CoCu2Ni [P3m1] was studied in DFT (PBEsol), where its electronic DOS in a window of about ±0.4 eV centered on the Fermi energy equals 0.868 states/eV per atom, its spin polarization near the Fermi level equals -56.75 % and its maximum spin magnetic moment on a single atom equals 1.653 μ_B.